DFT results

Calculations on trigonal In₃Pd₂ (P-3m1) (+2.4% uniaxial strain along [0001], other dimensions held) with optB88-vdW yield a calculated bandgap energy of 0.00 eV.
Calculations on orthorhombic Cu₂CaGeS₄ (I222) with HSE06 (remark: without LO-TO splitting) yield a highest phonon wavenumber at q = 0 (without LO–TO splitting) of 401 cm-1.
Calculations on rhombohedral Hf₂CS (R3m) with LDA (remark: doubtful: the average over energy may be far from the value at the Fermi level itself, and can even change the other way) yield a density of states within about 0.2 eV of the Fermi energy of 0.101 states/eV per atom.
Calculations on Nb3CuN (Pm-3m) with LDA yield a density of states within about 0.2 eV of the Fermi energy of 0.856 states/eV per atom.